DFT results

r2SCAN+rVV10 run on a-Si6Sb31Te6Se57 (at.%) (remark: a learned potential made the glass) finished: mass density = 4.948 g/cm^3, Young's modulus = 17.8 GPa, average coordination number = 2.56, average nearest-neighbor bond length = 2.590 angstrom, ΔE_f = -0.208 eV per atom
r2SCAN with HSE06's shift run on amorphous Ge23Sb11Se66 (remark: a learned potential made the glass; this method failed a lab check: Tauc gap, between like materials) finished: calculated optical band gap (Tauc) = 1.68 eV